Simulation summary

Formula; Symmetry; System; Method; Remark; Result
Mn2HgTe3; I-4m2; no spin; DFT-PBE; -; average DOS within approximately ±0.4 eV of the Fermi level 1.241 states/eV per atom
VW₂NbS₈; Pmm2; +1.6% biaxial strain in the (010) plane; PBE+D3(BJ); -; "average DOS within approximately ±0.4 eV of the Fermi level 0.294 states/eV per atom; spin polarization P close to the Fermi level -18.89 %; maximum atom-resolved spin moment 0.783 μB; strain energy 7.146 meV per atom; mean in-plane stress σ∥ (positive = tensile) 4.007 GPa"
ordered Ta₀.₂₅Nb₀.₇₅N; C2; C2 order with 50% unlike pairs; SCAN; -; average DOS within approximately ±0.4 eV of the Fermi level 0.091 states/eV per atom
ordered PdIn₁.₂₅Ga₀.₇₅; P4̄3m; -; AM05; doubtful; average DOS within approximately ±0.4 eV of the Fermi level 0.346 states/eV per atom
Au₂AgIn; P6̄m2; at 0.5 GPa; DFT-PBE; -; average DOS within approximately ±0.4 eV of the Fermi level 0.334 states/eV per atom
ordered Sb₂Te₀.₅Se₀.₅; P3̄m1; -; optB88-vdW; doubtful; average DOS within approximately ±0.4 eV of the Fermi level 0.437 states/eV per atom
Mo₂Ta₂TiSe₁₀; P3m1; -; rev-vdW-DF2; -; average DOS within approximately ±0.4 eV of the Fermi level 0.488 states/eV per atom
Ti₂PdZn; P4/mmm; on the lattice of Mn2PdZn; DFT (r2SCAN); -; average DOS within approximately ±0.4 eV of the Fermi level 0.893 states/eV per atom